Calculated properties

DFT-PBE gives trigonal ordered Sn0.125Si0.875C (space group P3m1, no. 156) ([11-20] axis strained by +3%, remaining dimensions unchanged) a ⟨dNN⟩ of 1.911 Å, a shortest Sn–neighbor distance in the first coordination shell of 2.068 Å and a longest Sn–X distance (X = first-shell neighbor) of 2.223 Å.